sodium orthotitanate (space group P-1) by PBE => volume 14 Å³/atom
TlSb<sub>2</sub>AsTe<sub>2</sub> (space group P-3m1) by r²SCAN+rVV10 => theoretical VBM–CBM gap 0.0 eV
RbAlSi (space group C2/m) by a learned potential, on a structure that the potential relaxed and DFT didn't => MLIP-relaxed volume (no DFT relaxation) 30.43 Å³/atom, MLIP formation energy (MLIP-relaxed structure, no DFT relaxation) 0.053 eV/atom, MLIP energy above competing phases (MLIP-relaxed structure, no DFT relaxation) 144 meV per atom
Li<sub>2</sub>Co<sub>3</sub>F<sub>8</sub> (space group P4<sub>3</sub>32) by r²SCAN+U => heat of formation -2.6 eV/atom